Calculated properties

Crystal & System & Method & Remark & Result \\
\hline
low-density a-InGaZnO$_{4}$ (ρ = 5.53 g/cm³) & O atom (neighbours Ga at 1.86 Å (which has 4 O), Zn at 2.03 Å (4 O), In at 2.14 Å (5 O), In at 2.38 Å (5 O); 2.5 Å from the defect) at interstitial H (charge -1; as H on metal; nearest metals In at 1.8 Å, In at 2.0 Å, In at 3.3 Å, Zn at 3.4 Å and Ga at 3.4 Å) & r2SCAN ΔSCF & not checked against measurements; a learned potential made the glass; usually not the lowest form at this charge; without the cell's charged background, about 0.2 eV higher per unit of positive charge & O 1s BE shift vs. mean O BE of the defect-free film -0.08 eV \\
the gas-phase dissociation RhCp(chd) → RhCp + chd & chd: 1,3-cyclohexadiene & ωB97M-V//ωB97X-D3(BJ) & not checked against measurements & dissociation energy at 0 K 3.11 eV \\
Br-loss channel forming MoBr(CO)4⁻ in DEA to gaseous MoBr2(CO)4 & - & r2SCAN-D4//ωB97X-D3(BJ) & not checked against measurements & E$_{th}$ (thermochemical, 0 K) -1.12 eV \\
one F atom replacing one O atom in amorphous In-Ga-Zn oxide (In:Ga:Zn atomic ratio 3:2:1) & at E$_{F}$ = E$_{CBM}$, against ½F$_{2}$ and ½O$_{2}$ & HISS & a learned potential made the glass; not checked against measurements; some of its traps are shallow in r2SCAN, and may ionise in a larger cell & site-to-site variation (standard deviation) of ΔH$_{f}$ for the defect with charge -1 0.60 eV \\